Simulation summary

* AuCu3Hg4 [P4/mmm]: PBEsol bulk modulus K 117 GPa
* AlBN2 [Pmn21], at 12 GPa: PBEsol (remark: without LO-TO splitting) top zone-centre optical mode 1036 1/cm
* Ir2InCd [P4/mmm]: HSE06 calculated energy gap 0.00 eV
* ordered W0.5Mo0.5Pd2 [P4/mmm]: LDA DOS within ~0.2 eV of E_F 0.751 states/eV per atom
* Be2Zn2TeS3 [Pm]: HSE06 calculated energy gap 2.76 eV
* ScNi5 [F-43m], +1.6% biaxial strain in the (111) plane: MVS DOS within ~0.2 eV of E_F 1.387 states/eV per atom
* ScTiPd4Al2 [P4/mmm]: r2SCAN+rVV10 DOS within ~0.2 eV of E_F 0.537 states/eV per atom
* ordered Mg0.5Hg0.5S0.25Se0.75 [P3m1], under biaxial strain of -1% in the (10-10) plane: HSE06 volume per atom 26.8 Å³/atom